1. loss of one H atom from adsorbed N₂H₄ to the Rh(111) surface, leaving NH₂NH* and H*, at a chlorine precoverage of 4.0 atoms per nm², in-plane cell area 1.01 nm²: harmonic transition-state theory on rev-vdW-DF2 (remark: this method missed its lab check on clean surfaces' barriers) log10 of the rate constant of the forward reaction in s⁻¹ at 200 °C 4.4, log10 of the rate constant of the forward reaction in s⁻¹ at 300 °C 5.9, log10 of the rate constant of the forward reaction in s⁻¹ at 400 °C 7.0, log10 of the reverse rate constant in s⁻¹ at 300 °C, per site at unit coverages 5.4
2. the reaction CH3CH2CHC* → CH3CHCHC* + H* on Mo(110): harmonic transition-state theory on RPBE//rev-vdW-DF2 log10 of the rate constant of the forward reaction in s⁻¹ at 200 °C 9.9, log10 of the rate constant of the forward reaction in s⁻¹ at 300 °C 10.5, log10 of the rate constant of the forward reaction in s⁻¹ at 400 °C 10.9, log10 of the reverse rate constant in s⁻¹ at 300 °C, per site at unit coverages 7.5
3. Al(C₂H₅)₃ + IrF₆ → Al(C₂H₅)₃F + IrF₅ reaction with all species adsorbed on Al/Ir-terminated IrAl(110): harmonic transition-state theory on optB88-vdW//rev-vdW-DF2 (remark: the same calculation in rev-vdW-DF2 missed its lab check on barriers; a bond is so stretched that an adsorbate may be little more than its pieces; the surface itself rearranges; the barrier may be far too high, as the path may not begin at the reactant's lowest pose; only an estimate, as no saddle converged) log10 of the site-normalized forward rate constant in s⁻¹ at unit coverages, 200 °C 1.8, log10 of the site-normalized forward rate constant in s⁻¹ at unit coverages, 300 °C 3.5, log10 of the site-normalized forward rate constant in s⁻¹ at unit coverages, 400 °C 4.7
4. Al(CH₃)₃Cl* → Al(CH₃)₃* + Cl* on W(110): harmonic transition-state theory on rev-vdW-DF2 (remark: this method missed its lab check on barriers; a bond is so stretched that an adsorbate may be little more than its pieces; the barrier may be far too high, as the path may not begin at the reactant's lowest pose; further bonds break past the saddle) log10 of the rate constant of the forward reaction in s⁻¹ at 200 °C -1.3, log10 of the rate constant of the forward reaction in s⁻¹ at 300 °C 1.4, log10 of the rate constant of the forward reaction in s⁻¹ at 400 °C 3.4
5. the reaction Al(CH3CH(CH2)CH3)Cl* → Al(CH3CH(CH2)CH3)* + Cl* on Al-terminated RuAl(100): harmonic transition-state theory on optB88-vdW//rev-vdW-DF2 (remark: the same calculation in rev-vdW-DF2 missed its lab check on barriers) log10 of the rate constant of the forward reaction in s⁻¹ at 200 °C 7.2, log10 of the rate constant of the forward reaction in s⁻¹ at 300 °C 8.2, log10 of the rate constant of the forward reaction in s⁻¹ at 400 °C 8.9, log10 of the reverse rate constant in s⁻¹ at 300 °C, per site at unit coverages 11.9
6. the reaction SiH2F2* → SiHF2* + H* on Si/Ti-terminated C54-TiSi2(131) (axes a < b < c): harmonic transition-state theory on RPBE//rev-vdW-DF2 log10 of the rate constant of the forward reaction in s⁻¹ at 200 °C 13.0, log10 of the rate constant of the forward reaction in s⁻¹ at 300 °C 13.0, log10 of the rate constant of the forward reaction in s⁻¹ at 400 °C 13.0, log10 of the reverse rate constant in s⁻¹ at 300 °C, per site at unit coverages 9.1, log10 γ at 300 °C, γ = reaction probability per gas-surface collision -0.1
7. HCOO* → CO₂* + H* on Ru(101̄1): harmonic transition-state theory on RPBE//rev-vdW-DF2 log10 of the rate constant of the forward reaction in s⁻¹ at 200 °C 4.9, log10 of the rate constant of the forward reaction in s⁻¹ at 300 °C 6.2, log10 of the rate constant of the forward reaction in s⁻¹ at 400 °C 7.2, log10 of the reverse rate constant in s⁻¹ at 300 °C, per site at unit coverages 8.0
8. elementary step SiIN(CH₃)₂* + * → N(CH₃)₂* + SiI* on tetragonal MoSi₂(112) with Si termination: harmonic transition-state theory on RPBE//rev-vdW-DF2 log10 of the rate constant of the forward reaction in s⁻¹ at 200 °C 12.2, log10 of the rate constant of the forward reaction in s⁻¹ at 300 °C 12.3, log10 of the rate constant of the forward reaction in s⁻¹ at 400 °C 12.5
9. C₂H₂(ads) → 2 CH(ads) on TaSi₂(101̄2) with Si termination: harmonic transition-state theory on rev-vdW-DF2 (remark: this method missed its lab check on barriers) log10 of the rate constant of the forward reaction in s⁻¹ at 200 °C 5.8, log10 of the rate constant of the forward reaction in s⁻¹ at 300 °C 7.1, log10 of the rate constant of the forward reaction in s⁻¹ at 400 °C 8.1, log10 of the reverse rate constant in s⁻¹ at 300 °C, per site at unit coverages 2.9, log10 γ at 300 °C, γ = reaction probability per gas-surface collision 0.0
10. the reaction Ni(CO)* → Ni* + CO* on Ni-terminated δ-Ni2Si(100) (axes b < a < c): harmonic transition-state theory on rev-vdW-DF2 (remark: this method missed its lab check on barriers) log10 of the rate constant of the forward reaction in s⁻¹ at 200 °C 7.6, log10 of the rate constant of the forward reaction in s⁻¹ at 300 °C 8.4, log10 of the rate constant of the forward reaction in s⁻¹ at 400 °C 9.0, log10 of the reverse rate constant in s⁻¹ at 300 °C, per site at unit coverages 8.8
11. CH₃CH(C)NC(CH₃)O(ads) → CH₃C(O)N(ads) + CH₃CHC(ads) on Co(0001): harmonic transition-state theory on optB88-vdW//rev-vdW-DF2 (remark: the same calculation in rev-vdW-DF2 missed its lab check on barriers) log10 of the rate constant of the forward reaction in s⁻¹ at 200 °C 5.1, log10 of the rate constant of the forward reaction in s⁻¹ at 300 °C 6.5, log10 of the rate constant of the forward reaction in s⁻¹ at 400 °C 7.5, log10 of the reverse rate constant in s⁻¹ at 300 °C, per site at unit coverages 2.1
12. breakup of adsorbed Al(CH₃CH(CH₂)CH₃)F into surface-bound AlF and CH₃CH(CH₂)CH₃ fragments on the Al/Rh-terminated (110) face of RhAl: harmonic transition-state theory on optB88-vdW//rev-vdW-DF2 (remark: the same calculation in rev-vdW-DF2 missed its lab check on barriers) log10 of the rate constant of the forward reaction in s⁻¹ at 200 °C 6.6, log10 of the rate constant of the forward reaction in s⁻¹ at 300 °C 7.7, log10 of the rate constant of the forward reaction in s⁻¹ at 400 °C 8.4, log10 of the reverse rate constant in s⁻¹ at 300 °C, per site at unit coverages 9.1